Task: estimate the transition-state theory on rev-vdW-DF2//r2SCAN+rVV10 result for the reaction ZnEt2 → ZnEt* + Et* (ZnEt2 = diethylzinc) at a full inhibitor layer of (dimethylamino)trimethylsilane (bound by SiMe3(NMe2) → SiC5H14N* + ½ H2; 2.0 per nm²) on bare Mo(110) surface (cell footprint 1.54 nm², gas pressure set to 10 Pa) (remark: not checked against measurements; a lower path may exist; from a constrained structure, not a true saddle; the inhibitors move aside, over an unknown barrier; the top may be a constrained point on the way into the layer; with estimated vibrations).
Answer: log10 of the first-order rate constant for reaction of the adsorbed species, in s⁻¹, at 250 °C 3.4

Q: What does ωB97M-V//ωB97X-D3(BJ) give for the gas-phase dissociative ionization e⁻ + Si(vinyl)Cl3 → Si(vinyl)Cl2⁺ + Cl + 2 e⁻ (remark: not checked against measurements)?
A: The 0 K thermochemical limit for the reaction is 11.80 eV.

Q: What does TASK give for oxygen vacancy near the a-HfO2/a-InGa3Zn2O8 interface (distance to interface 2 = 5.0 Å, in a-InGa3Zn2O8, nearest neighbors 2 × Ga, 1 × In) (remark: one site in one model; a metastable level in HSE06; includes a wider rearrangement of the stack; the same calculation in HSE06 missed its lab check)?
A: The +1/0 CTL referenced to the VBM of amorphous InGa3Zn2O8 is 1.17 eV.

Task: estimate the HSE06 result for an O vacancy with added F near the interface of orthorhombic Hf0.5Zr0.5O2(100) on amorphous SiO2 (in orthorhombic Hf0.5Zr0.5O2, 0.3 Å from interface 1) (remark: one site in one model; this method missed its lab check).
Answer: isotropic part of the 91Zr hyperfine tensor at the atom with the largest spin, charge state 0 130.5 MHz

Task: estimate the rev-vdW-DF2//r2SCAN+rVV10 result for the reaction Hf(NMe2)4 → Hf(NMe2)3* + NMe2* (with further changes of bonds; Hf(NMe2)4 = tetrakis(dimethylamido)hafnium) on hydroxylated wurtzite ZnO(0001) (5.6 bridging OH/nm²) (cell footprint 1.08 nm²) (remark: not checked against measurements; other bonds change too; the polar slab has an unscreened field).
Answer: ΔE, separated reactants → adsorbed products, annealed surface -3.54 eV

Q: What does PBEsol on HSE06 geometries give for the Vac_Sn defect in rutile tin dioxide (charge -3, spin 1/2, about C1 symmetry, nucleus: Sn with 6 O at 2.01 to 2.08 Å, 2.06 Å from the atom with the most spin)?
A: The net spin within the atom's Voronoi cell is -0.006 electrons.

Q: What does r2SCAN on HSE06 geometries give for the Fe_i defect in zinc blende Si0.5Ge0.5 (an ordered alloy, charge 0, spin 1, about Td symmetry)?
A: The spin population summed over all Fe atoms is 2.17 electrons, the spin population summed over all Ge atoms is -0.21 electrons and the spin population summed over all Si atoms is 0.05 electrons.

Q: What does rev-vdW-DF2 give for the surface reaction NH2(a) → NH(a) + H(a) on Ir(111) at a pre-existing NH coverage of 7.8 nm⁻² (1.03 nm² of surface per periodic cell) (remark: this method missed its lab check on clean surfaces' barriers; the barrier may be far too high, as the path may not begin at the reactant's lowest pose; the layer rearranges into a higher form than its reference, and a lower one may exist; the barrier may be too low, as DFT didn't follow the whole path)?
A: The forward barrier Ea,fwd, referenced to the adsorbed reactant is 1.69 eV, the reverse activation energy relative to the separately adsorbed products is 1.31 eV and the transition-state energy relative to that on the clean surface, both referenced to the gas phase is 1.33 eV.

Task: estimate the HSE06 ΔSCF on r2SCAN geometries result for an In atom (neighbours O at 2.04, 2.05, 2.10, 2.24 and 2.32 Å; nearest metal In at 3.06 Å; 2.05 Å from the defect) at an O vacancy (charge +2; the missing O was bonded to 2 In and 1 Ga; nearest metals In at 2.0 Å, In at 2.2 Å, Ga at 2.3 Å, In at 3.6 Å and Zn at 3.8 Å) in amorphous multicomponent oxide with In, Ga and Zn cations in a mole ratio of 10:1:1 (remark: not checked against measurements; a learned potential made the glass; includes a lasting rearrangement of the glass; without the cell's charged background, about 0.2 eV higher per unit of positive charge).
Answer: ΔBE(In 3d) relative to the In mean in the defect-free film 0.21 eV

Task: estimate the HSE06 (partly with r2SCAN force constants) + T-matrix and Boltzmann transport result for Mg on Al's site in wurtzite AlN (space group P63mc) (charge -1, no free-carrier scattering, 1e20 defects/cm³) (remark: the same calculation in r2SCAN missed its lab check on dopants that give free carriers; the defect's scattering is probably a little low).
Answer: mean phonon-defect scattering rate τ⁻¹ at 2 THz from the force-constant perturbation VK alone 0.079 ns⁻¹, mean phonon-defect scattering rate τ⁻¹ at 3 THz from the force-constant perturbation VK alone 0.42 ns⁻¹, mean phonon-defect scattering rate τ⁻¹ at 4 THz from the force-constant perturbation VK alone 1.5 ns⁻¹, mean phonon-defect scattering rate τ⁻¹ at 6 THz from the force-constant perturbation VK alone 20 ns⁻¹, mean phonon-defect scattering rate τ⁻¹ at 8 THz from the force-constant perturbation VK alone 47 ns⁻¹ and mean phonon-defect scattering rate τ⁻¹ at 12 THz from the force-constant perturbation VK alone 34 ns⁻¹

Task: estimate the r2SCAN result for an In atom (bonded to 4 O; to 5 O without the defect; 2.73 Å from the defect) at an O vacancy holding one H (charge +1; as H on metal; the missing O was bonded to 3 In and 1 Zn; nearest metals In at 2.1 Å, In at 2.3 Å, Zn at 2.4 Å, In at 2.7 Å and Zn at 3.1 Å) in amorphous multicomponent oxide with In, Ga and Zn cations in a mole ratio of 4:2:3 (remark: such values missed their lab check, which had only other elements; a learned potential made the glass; the sign means little, as η is near 1).
Answer: ¹¹⁵In C_Q -89 MHz and quadrupole asymmetry parameter η 1

Q: What does HSE06 give for a Si dangling bond (backed by three O) with P in place of the Si near the interface of SiO2 on Si(110) (4.3 angstroms inside the SiO2 (amorphous) from interface 2) (remark: one site in one model)?
A: The spin-only total magnetic moment of the supercell, charge state 0 is 0.00 μB, the d(P–O), shortest bond of the P atom, q = 0 is 1.592 Å and the net atomic charge on the P atom from IAO population analysis, charge state 0 is 1.32 e.

Q: What does optB88-vdW//rev-vdW-DF2 give for the reaction Ru(chd)(CO)3(g) + 6 Al(C2H5)3(g) → RuAl6(s) + C6H6(g) + 9 C2H4(g) + 9 C2H6(g) + 3 CO(g) + H2(g) (chd: 1,3-cyclohexadiene) (remark: this method missed its lab check, putting depositions too far uphill)?
A: The ΔE_rxn (electronic) is 2.21 eV, the Gibbs free energy of reaction at 200 °C and 1 bar partial pressure of each gas is -8.13 eV, the Gibbs free energy of reaction at 300 °C and 1 bar partial pressure of each gas is -10.11 eV and the Gibbs free energy of reaction at 400 °C and 1 bar partial pressure of each gas is -12.04 eV.

Task: estimate the ωB97X-D3(BJ) result for gaseous TiO(OH)⁻ (triplet, anion of: hydroxooxotitanium) (remark: a ground state's spin is unsure).
Answer: harmonic vibrational wavenumber (mode 1 of 6, in increasing order) 169 cm⁻¹, harmonic vibrational wavenumber (mode 2 of 6, in increasing order) 287 cm⁻¹, harmonic vibrational wavenumber (mode 3 of 6, in increasing order) 425 cm⁻¹, harmonic vibrational wavenumber (mode 4 of 6, in increasing order) 585 cm⁻¹, harmonic vibrational wavenumber (mode 5 of 6, in increasing order) 950 cm⁻¹ and harmonic vibrational wavenumber (mode 6 of 6, in increasing order) 3955 cm⁻¹

Q: What does r2SCAN give for an O atom (bonded to 3 In and 1 Ga; to 2 In and 1 Ga without the defect; 2.71 Å from the defect) at an O vacancy holding one H (charge -1; as H on metal; the missing O was bonded to 3 In and 1 Ga; nearest metals In at 1.7 Å, Ga at 2.2 Å, In at 2.2 Å, Ga at 2.5 Å and Ga at 3.5 Å) in a-InGaO (In:Ga = 2:1) (remark: such values missed their lab check; a learned potential made the glass; metals trap two of the electrons, and in HSE06 such forms are almost never as stable as charge +1; the sign means little, as η is near 1)?
A: The ¹⁷O quadrupole coupling constant (C_Q) is 1.99 MHz and the quadrupole asymmetry parameter η is 0.93.

Q: What does r2SCAN+rVV10 give for the reaction Si-O + H2 → Si-H + H-O of one molecule with one Si-O bond in a-SiO2 (1 OH per 6 Si, Si36O75H6 supercell) (single site picked for low TS energy, d(Si–O) = 1.64 Å, attacked Si coordination 4 O, leaving O coordination 2 Si, ∠Si–O–Si = 120°, results at the TS) (remark: the glass is a bond-switching model)?
A: The net atomic charge on the attacked Si (Bader) is 3.22 e, the q_Bader(leaving O) is -1.53 e, the Bader charge of the molecule-derived attacking H is -0.50 e and the AIM charge on the hydrogen atom being transferred is 0.45 e.

Task: estimate the RPBE on r2SCAN geometries result for Ag diffusion via vacancies in tetragonal molybdenum disilicide (space group I4/mmm) (replacing silicon, paired with a vacancy on the Si sublattice, rich limits from elemental solids or vacancy formation energy falling to zero, secondary compounds ignored) (remark: the same calculation in r2SCAN missed its lab check; may not be converged with the cell's size; diffusion in real samples may be far faster).
Answer: Ea for diffusion, equilibrium cv, Mo-rich 2.38 eV and Ea for diffusion, equilibrium cv, Si-rich 3.07 eV

Q: What does r2SCAN on r2SCAN+rVV10 geometries give for an F atom (bonded to Mo; F-Mo 1.83 Å; one of 2 alike) of intact adsorbed MoF6 on (-111)-oriented monoclinic HfO2 after surface hydroxylation (2.3 × 10¹⁴ terminal and 2.3 × 10¹⁴ bridging OH groups/cm²) (adsorbed at a surface density of 0.76 × 10¹⁴ per cm²) (remark: partly dissociated, with a bond stretched by over 18%)?
A: The ground-state partial charge on F from Bader analysis is -0.52 e, the Bader charge on core-ionised F, counting the hole's positive charge is 0.06 e, the adsorbate's uptake of Bader electrons in response to core ionisation (overstates the charge transfer) is 0.41 and the max–min spread in initial-state F 1s chemical shifts among like atoms is 0.14 eV.

Q: What does HSE06 give for the Fe_Si defect in diamond cubic silicon (charge +1, spin 3/2, about Cs symmetry, nucleus: Si with 3 Si at 2.32 to 2.37 Å and 1 Fe at 2.39 Å, 2.39 Å from the atom with the most spin, mean of 2 alike) (remark: not fully relaxed; may be spin-contaminated; not a gapped ground state in this method; sensitive to the k-mesh)?
A: The net spin within the atom's Voronoi cell is -0.168 electrons, the s-projected spin magnetization within the atom's PAW sphere is -0.013 electrons, the l = 1 component of the spin population in the atom's PAW sphere is -0.082 electrons and the d-orbital spin population in the atom's PAW sphere is 0.002 electrons.

Q: What does r2SCAN+rVV10 give for one CO2 molecule in porous methylated silica glass (SiCOH) containing two CH3 groups per three Si (modeled by Si27C18O45H54) (saddle point at a single cell's diffusion bottleneck, whose center is 2.25 Å from the closest atom of the guest-free glass, closest contact d(O–H) = 2.63 Å) (remark: the glass is a bond-switching model; the gas only turns or shifts at the saddle; the top is approximate, as no saddle converged)?
A: The 7th highest harmonic frequency from the guest-only partial Hessian is 50 cm⁻¹ and the 8th highest harmonic frequency from the guest-only partial Hessian is 50 cm⁻¹.

Q: What does ωB97M-V//ωB97X-D3(BJ) give for the gas-phase dissociative ionization e⁻ + SnMe(NMe2)2 → SnMe(NMe2)⁺ + NMe2 + 2 e⁻ (remark: not checked against measurements)?
A: The 0 K thermochemical limit for the reaction is 8.51 eV.

Q: What does HSE06-D3(BJ)//r2SCAN+rVV10 give for the reaction Zr* + 4 F* + pyridine(g) → ZrF4(py)(g) (py = pyridine) at the added Zr atom (originally bonded to 6 F) on β-ZrF4(100) slab with one ZrF4 unit added (simulation cell with a 1.54 nm² cross-section parallel to the surface) (remark: not checked against measurements)?
A: The overall reaction energy per removed atom is 0.57 eV.

Q: What does r2SCAN give for a Ga atom (bonded to 4 O; 3.30 Å from the defect) at an O vacancy (charge +2; the missing O was bonded to 1 In, 1 Ga and 1 Zn; nearest metals Zn at 2.3 Å, In at 3.3 Å, Ga at 3.3 Å and In at 3.6 Å) in a-InGaZnO4 at a low density of 4.75 g/cm³ (remark: not checked against measurements; a learned potential made the glass; without the cell's charged background, about 0.2 eV higher per unit of positive charge; with the core hole its sign may differ)?
A: The ΔEB(Ga 1s, initial state) with respect to the pristine-film Ga average is 0.12 eV and the initial-state Ga 1s core-level binding energy shift relative to the same atom in the defect-free structure is 0.48 eV.

Task: estimate the PBEsol + Boltzmann transport with a constant mean free path result for tetragonal InPt5As (space group P4/mmm) (r2SCAN-relaxed structure) (remark: the same calculation in r2SCAN missed its lab check).
Answer: nH(295 K) from the magnitude of the mean Hall coefficient 1.51 ×10²² cm⁻³ and Hall mobility per nm of mean free path at 295 K 1.02 cm²/(V s)

Task: estimate the r2SCAN ΔSCF on r2SCAN+rVV10 geometries result for a C atom (bonded to 3 H and C; 2.9 Å above the adsorbate-free surface's top heavy atom) of intact adsorbed acetone on bare (001) surface of C54-TiSi2 (adsorbed at a surface density of 0.64 × 10¹⁴ per cm²) (remark: its lab check passed, but had no case like this; the thin slab distorts; the surface is metastable, as it has a lower form).
Answer: C 1s core-level binding energy relative to EF (calibrated against one experimental peak) 285.07 eV

Task: estimate the r2SCAN on r2SCAN+rVV10 geometries result for an unsupported 7-cation-layer (001) slab cleaved from ferroelectric o-ZrO2 (Pca21) (polar axis along c, clean surfaces, labeled by the as-cut polarization) (remark: not checked against measurements; the film left that phase as it relaxed, and what it became depends on the search).
Answer: slab energy in excess of the bulk crystal divided by the total area of both surfaces 1.496 J m⁻², ΔE vs. bulk monoclinic (P21/c) 406.1 meV per cation and vacuum level step across the film (positive-polarization side minus negative-polarization side) 0.04 eV

Task: estimate the HSE06 result for amorphous indium gallium oxide (3:1 In:Ga) with one O replaced by N (parent site O, CN = 4: Ga (1.97 Å), In (2.12, 2.19, 2.32 Å)) (remark: a learned potential made the glass; not checked against measurements, and a related check on crystals missed; the RPA puts such levels lower in energy; one site in one model).
Answer: (+/-) charge transition level below the CBM 0.32 eV

Task: estimate the r2SCAN result for orthorhombic Sn6NiLu2 (space group Cmmm) (r²SCAN geometry, a < c < b setting).
Answer: Sharvin conductance per unit area through the (001) plane 0.438 ×10¹⁵ S/m², Sharvin conductance per unit area through the (100) plane 0.506 ×10¹⁵ S/m², Sharvin conductance per unit area through the (010) plane 0.233 ×10¹⁵ S/m², Sharvin conductance per unit area through the (110) plane 0.499 ×10¹⁵ S/m², Sharvin conductance per unit area through the (101) plane 0.457 ×10¹⁵ S/m² and Sharvin conductance per unit area through the (011) plane 0.434 ×10¹⁵ S/m²

Q: What does transition-state theory on rev-vdW-DF2//r2SCAN+rVV10 give for the reaction Ru(tmm)(CO)3 → Ru(CO)3* + tmm* (Ru(tmm)(CO)3 = tricarbonyl(trimethylenemethane)ruthenium) at a full inhibitor layer of aniline (bound by aniline → C6H6N* + ½ H2; 5.4 per nm²) on bare Cu(111) surface (cell footprint 1.48 nm², gas pressure set to 10 Pa) (remark: not checked against measurements; a structure isn't fully relaxed; a surface atom is drawn up, over an unknown barrier; from a constrained structure, not a true saddle; its electronic state is in doubt; with estimated vibrations)?
A: The activation energy for reaction out of the adsorbed state from the Arrhenius equation at 250 °C is 3.36 eV, the log10 of the first-order rate constant for reaction of the adsorbed species, in s⁻¹, at 250 °C is -19.1 and the log10 of the reaction probability at 250 °C is -34.8.

Task: estimate the r2SCAN+rVV10 result for the reaction Si-Si + H2O → Si-OH + H-Si of one molecule with one Si-Si bond in a-Si:H with 10 at.% H (H12Si108 model) (at a 2.35 Å bond chosen as representative, where the Si under attack is bound to 4 Si and the departing Si to 4 Si, the latter's back bonds at 98°, 100° and 102° to the bond) (remark: this method missed its lab check on reaction energies; a learned potential made the glass; some cells of the glass have a lower form).
Answer: ΔrE relative to the infinitely separated molecule and glass, negative if exoergic 0.60 eV

Task: estimate the r2SCAN result for t-ZrO2:Y (P42/nmc) with 18.8% Y on the cation sublattice and 4.69% charge-compensating V_O on the O sublattice (zero pressure, one Zr26Y6O61 SQS) (remark: the same calculation in r2SCAN+rVV10 missed its lab check; the polar phase is strongly distorted; a more distorted form of the stress-free polar phase is lower; the tetragonal cell has distorted in this method; nearer to cubic than to tetragonal).
Answer: ΔE vs. Pca2_1 -66.4 meV per formula unit

Task: estimate the binary-encounter-Bethe (BEB) theory on Hartree-Fock orbitals with an ωB97M-V threshold result for gaseous Ru(allyl)I(CO)3 (name: (allyl)tricarbonyliodoruthenium) (remark: not checked against measurements; Hartree-Fock's electronic state may differ from DFT's).
Answer: total ionisation cross section σ_ion for 10 eV electrons 1.12 Å², total ionisation cross section σ_ion for 12 eV electrons 2.82 Å², total ionisation cross section σ_ion for 15 eV electrons 5.51 Å², total ionisation cross section σ_ion for 20 eV electrons 9.84 Å², total ionisation cross section σ_ion for 30 eV electrons 17.0 Å² and total ionisation cross section σ_ion for 50 eV electrons 23.0 Å²